r2SCAN+D4 predicts that a two-dimensional (2D) nanosheet of silver tricyanomethanide (AgC₄N₃) (space group Ima2) (2 monolayers) has a CBM effective mass of 1.68 m₀.
rVV10 predicts that Mo₂WS₃Te₃ (space group Cm) (remark: doubtful) has a CBM effective mass of 0.58 m₀.
PBEsol gives Cs5AuAs2 (space group R-3m) a CBM effective mass of 0.45 m₀.
r2SCAN+D3(BJ)+SOC predicts that a two-dimensional (2D) nanosheet of MoSSe (space group R3m) (4 monolayers) (remark: doubtful: the result may have an error that comes from the set-up or the analysis) has a CBM effective mass of 0.46 m₀.
r2SCAN+D3(BJ) predicts that ordered ReS₀.₅Te₁.₅ (space group P1̄) has a CBM effective mass of 1.00 m₀.
r2SCAN predicts that lithium orthoniobate (Li₃NbO₄) (space group Pmn2₁) has a CBM effective mass of 3.51 m₀.
HLE17 predicts that Sc2BiSbSe6 (space group Cm) has a CBM effective mass of 0.61 m₀.
LDA predicts that GaSi₂GeC₃N (space group Pm) has a CBM effective mass of 0.46 m₀.
HSE06 gives Li₂KSb (space group Pmmn) a CBM effective mass of 0.27 m₀.
r2SCAN+D3(BJ)-ATM gives PdCsO₆I (space group P312) a CBM effective mass of 2.11 m₀.
HISS gives B₅P₂AsSb₂ (space group C2) (remark: doubtful) a CBM effective mass of 0.28 m₀.
r2SCAN gives Rh₃InNa₄Se₈ (space group R3̄m) a CBM effective mass of 0.34 m₀.
r2SCAN gives ordered Cs₀.₅Rb₁.₅Te₀.₅S₀.₅Se₂ (space group Cm) a CBM effective mass of 0.55 m₀.
r2SCAN gives BiSbSi₃S₉ (space group P6₃) a CBM effective mass of 0.86 m₀.
r2SCAN predicts that ordered IrBiTe₀.₂₅S₀.₇₅ (space group R3) has a CBM effective mass of 0.43 m₀.
r2SCAN gives Mg₂SrSb₂O₈ (space group P3̄) a CBM effective mass of 0.48 m₀.